First-principles data

| crystal | symmetry | system | expt. | theory | remark | result |
|---|---|---|---|---|---|---|
| C3Cu2S3 | P-1 | rhenium dopant on a sulfur site (site 1 of 3), 1 in 12 | - | DFT-PBEsol | - | mean shortest interatomic distance from the doping site 1.983 angstrom; change in average atomic volume -4.320 % |
| In4GaAs3Sb2 | Cm | neutral V(Sb) center (next to 1 Ga and 3 In), 30-atom supercell | - | r2SCAN+D3(BJ)-ATM | doubtful: the moment doesn't fit the electron count, so bands are partly filled on this k-mesh | total spin moment m_s of the cell 0.857 Bohr magnetons; largest local magnetic moment (spin contribution) 0.085 Bohr magnetons |
| Mn2V2O7 | P-1 | neutral O vacancy (4-fold site), 66-atom cell | - | HSE12 | - | calculated highest occupied to lowest unoccupied eigenvalue gap 1.194 eV; total spin moment m_s of the cell 62 Bohr magnetons; largest local magnetic moment (spin contribution) 4.567 Bohr magnetons |
| Co6PtNi2Al3 intermetallic | C2/m | neutral V(Co) center (next to 4 Al, 4 Co, 3 Ni and 1 Pt), 24-atom simulation cell, with respect to the elemental phases | - | DFT-HSE06 | doubtful: it includes the strain energy of another functional's geometry | defect formation enthalpy ΔH_f 0.00 eV |
| lanthanum palladium silver phosphide La2Pd3AgP4 | P-4m2 | As(P) center (site 3 of 3), x_As = 25% | - | vdW-DF2 | - | electronic density of states near the Fermi level (within about 0.4 eV) 0.433 states/eV per atom |
| SrMgPdAg intermetallic | R3m | Ni(Pd) center, substitution level 1/8 | - | DFT-r2SCAN | - | a-axis lattice constant 4.606 angstrom; lattice parameter c 16.00 angstrom; mean dopant–neighbour distance over the 10 closest atoms 2.982 angstrom; change in average atomic volume -0.434 % |
| Hf2NbAg | P4/mmm | - | - | DFT-HSE06 | - | calculated E_g 0.00 eV |
| CoCu3Al6 intermetallic | P3m1 | (11-20) slab, 8.1 Å thick layer | - | DFT-HSE06 | - | calculated E_g 0.00 eV |
| Zr3IrRhAuZn3 | P3 | neutral Rh(Zr) center, 27-atom supercell | - | DFT-r2SCAN | - | electronic density of states near the Fermi level (within about 0.4 eV) 0.550 states/eV per atom |
| Ga3PSb2 | Pmm2 | Zn(Ga) center (site 2 of 4), substitution level 1/12 | - | DFT-r2SCAN | - | calculated maximum bandgap in the neighbourhood of the Fermi energy 0.427 eV; calculated highest occupied to lowest unoccupied eigenvalue gap 0.000 eV |
| SrIrCoO6 | P312 | - | - | PET-OMat-S (machine-learned potential) | without LO-TO splitting | top zone-centre optical mode 652 1/cm |
| (111)-oriented Co surface | Fm-3m | 4.0 Å thick layer | - | PBEsol+DMFT | - | largest long-lived d-shell local moment in the paramagnetic state 0.912 Bohr magnetons; largest instantaneous d-shell magnetic moment 1.660 Bohr magnetons; effective mass enhancement 2.572 |
| Rb3BAs2 | C2/c | (110) surface, 13.0 Å film | - | PBEsol+D3 | - | E_vac − E_VBM 2.32 eV |
| Ga5P2Sb3 | R3m | - | - | DFT-r2SCAN | - | a-axis lattice constant 4.150 angstrom; lattice parameter c 50.91 angstrom; calculated density 5.090 g/cc; average nearest-neighbor distance 2.476 angstrom; shortest interatomic distance d_min 2.356 angstrom |
| V4Cr intermetallic | R-3m | neutral Vac(V) center (14-fold site), 35-atom host supercell, V-rich regime | - | PET-OMAD-S (machine-learned potential) | - | defect formation enthalpy ΔH_f 3.08 eV |
| In3AlAs2Sb2 | R3m | - | - | DFT-r2SCAN | - | a-axis lattice constant 4.403 angstrom; lattice parameter c 43.34 angstrom |
| SrAu2ZnGa intermetallic | I-4m2 | (100) slab, 6.4 Å thick layer | - | DFT-r2SCAN | - | calculated E_g 0.00 eV |
| RhO2 | Pa-3 | (110) surface, 5.1 Å film | - | DFT-HSE06 | - | work function φ 6.04 eV |
| PdNi2InSb | P3m1 | neutral Ni-on-Pd antisite, 30-atom cell, from the pure elements | - | DFT-r2SCAN | - | defect formation enthalpy ΔH_f 0.74 eV |
| Ti7Co6 | R-3m | (10-11) surface, 4.2 Å film | - | vdW-DF-C09 | doubtful: the result may owe much to the strain of another method's geometry | work function φ 3.52 eV |
| (010)-oriented SiGe surface | Cm | H-terminated 3.9 Å slab | Si0.5Ge0.5 (alloy, amorphous): optical gap = 1.43 eV (film, hydrogenated a-Si,Ge:H, about 50 at.% Ge, magnetron sputtered, Tauc plot) | DFT-r2SCAN | - | calculated E_g 2.30 eV |
| Pd5Ag2 intermetallic | C2/c | (001) slab, 3.6 Å thick layer | - | DFT-r2SCAN | - | work function φ 4.55 eV |
| Fe4TiSi3 | P4/mmm | Ge substituting for Si (site 3 of 3), 1 in 12 | - | MACE-MPA-0 (machine-learned potential) | - | substitutional energy 1.20 eV |
| WRu3 | I4/mmm | (100) surface, 9.5 Å film | - | optB86b-vdW | doubtful: it includes the strain energy of another functional's geometry | surface energy σ 3.49 J/m2 |